Calculated properties

r²SCAN+rVV10 predicts that a free-standing fluorite (Fm-3m) CeO2(110) slab with 8 cation layers (surface excess of 2 O per 42 Å² on each side, as peroxo species) (remark: not checked against measurements; the k-mesh can miss a band edge) has an electron affinity (from the bulk band edge, mean of both faces) of 4.61 eV.

r2SCAN predicts that an O atom (bonded to 2 Ga and 1 Zn; 2.67 Å from the defect) at interstitial H (charge -1; as a hydroxyl; nearest metals Ga at 2.5 Å, Ga at 2.5 Å, Zn at 2.6 Å, Zn at 2.7 Å and Ga at 3.1 Å) in amorphous Ga-Zn oxide (Ga:Zn = 2:1) (remark: such values missed their lab check; a learned potential made the glass; metals trap two of the electrons, and in HSE06 such forms are almost never as stable as charge +1; includes a lasting rearrangement of the glass) has a quadrupole coupling C_Q of ¹⁷O of 5.30 MHz and a field-gradient asymmetry η of 0.39.

r2SCAN gives a F substitutional on N (F_N) in GaN (gallium nitride) (net charge +2 e) a Bader charge of Ga (mean over 3 atoms 2.2 Å from the defect's centre) of 1.62 e, a Bader charge of Ga (one atom 2.3 Å from the defect's centre) of 1.61 e and a Bader charge of N (mean over 12 atoms 3.2 Å from the defect's centre) of -1.60 e.

r2SCAN gives Si substituting for Co at the coincidence interface of Si-terminated CoSi2(111) with Ta-terminated WC-type TaN(0001) (one antisite in an interface area of 0.86 nm², surface-cell ratio 7:12, relative rotation 10.9°, mismatch accommodated in TaN (-2.2%, -2.2%)) (remark: this method missed its lab check; an idealized interface, with no sites tried inside the TaN; the conductor would break within itself first) a Rice-Wang change in the work of separation per antisite atom (negative if embrittling) (antisite atom on the TaN fracture surface) of -0.26 eV and a change in the work of separation per area (antisite atom on the TaN fracture surface) of -0.05 J/m².